DFT results

amorphous InGaZnO₄ quenched at 3 K/ps, Ga atom (bonded to 4 O; 3.58 Å from the defect) at interstitial H (charge -1; as H on metal; nearest metals In at 1.9 Å, Zn at 1.9 Å, Zn at 2.5 Å, In at 3.2 Å and In at 3.3 Å); DFT (r2SCAN) (remark: such values missed their lab check; a learned potential made the glass; usually not the lowest form at this charge; includes a lasting rearrangement of the glass); C_Q(⁷¹Ga) -20.7 MHz; electric-field-gradient (EFG) asymmetry η 0.66